DFT results

When HfAl₂BaO₆ in P4/mmm is calculated with GGA-PBEsol, the calculated band gap is 2.05 eV. When Ga₂CuSbS₂ in I4̄m2 is calculated with HSE, the calculated band gap is 0.36 eV. When AlRb₃F₆ in I4/mmm (same cell size and shape as Cs₃AlF₆) is calculated with GW (G₀W₀@HSE06), the calculated band gap is 9.27 eV. We ran GGA-PBEsol on NiPd₂WGe₂ in P4̄m2 and found that its calculated band gap is 0.00 eV. We ran GGA-PBEsol on Zn₄CdSe₃Te₂ in Cm (+1.6% (001) biaxial strain) and found that its calculated band gap is 0.71 eV. When SrO in P63/mmc is calculated with HSE, the calculated band gap is 4.52 eV. Measurements on SrO (Fm-3m) find a band gap of 5.8 eV. We ran HSE on Au₂Nb in P6/mmm (+2% (0001) biaxial strain) and found that its calculated band gap is 0.00 eV. When β-oxygen (O) is calculated with HISS, the calculated band gap is 5.41 eV. When PbRuLaSi in P2₁/m is calculated with r2SCAN+SOC, the calculated band gap is 0.00 eV. When C34H30N4S2 in P-1 is calculated with rVV10 (remark: doubtful: the cell isn't fully relaxed), the calculated band gap is 0.18 eV. When Cd₄PdCa₅ in P4/mmm is calculated with HISS, the calculated band gap is 0.00 eV. When SrPbMo2O8 in I-4 is calculated with DD-RSH-CAM, the calculated band gap is 5.41 eV.